First-principles data

formula	symmetry	system	functional	result
AlSc3O6	R3	-1.5% uniaxial strain along [0001]	PBE	unit cell dimension a 5.250 Å; unit-cell edge length c 13.76 Å; volumetric mass density 3.911 g/cm³; ⟨d_NN⟩ 1.987 Å; distance from scandium to the closest atom in its first coordination shell 2.042 Å; distance from scandium to the furthest atom in its first coordination sphere 2.207 Å
CdZn3Te4	P3m1	-1.2% biaxial strain in the (0001) plane	PBEsol	unit cell dimension a 4.296 Å; unit-cell edge length c 14.49 Å; volumetric mass density 5.870 g/cm³; ⟨d_NN⟩ 2.643 Å; distance from zinc to the closest atom in its first coordination shell 2.620 Å; distance from zinc to the furthest atom in its first coordination sphere 2.634 Å
Fe2CoNiB2	Pma2	+1% biaxial strain in the (001) plane	PBEsol	unit cell dimension a 4.232 Å; b 4.993 Å; unit-cell edge length c 4.903 Å; volumetric mass density 8.043 g/cm³; ⟨d_NN⟩ 2.115 Å; distance from nickel to the closest atom in its first coordination shell 2.130 Å
CdZnO2	Cm	-	PBEsol	unit cell dimension a 17.56 Å; b 3.360 Å; unit-cell edge length c 5.968 Å; volumetric mass density 6.275 g/cm³; ⟨d_NN⟩ 2.025 Å; ∠(a, c) of the conventional cell 108.9 deg